DFT results

PET-OMAD-S+D3(BJ) (machine-learned potential) gives HfZrTiS6 (space group Cm) (+2.4% uniaxial strain along [010], other dimensions held) an energy relative to the unstrained cell of 4.756 meV/atom and a uniaxial stress, positive in tension of 3.214 GPa.